[TASK] oxygen-vacancy–fluorine complex near the interface of an amorphous La2O3 film on amorphous SiO2, 2.4 Å into the amorphous La2O3 from interface 1 (remark: one site in one model; the glass itself may hold the carrier; includes a wider rearrangement of the stack; the same calculation in HSE06 missed its lab check): Fermi level above the amorphous La2O3 VBM at which charge states 0 and -1 have equal formation energy = 4.31 eV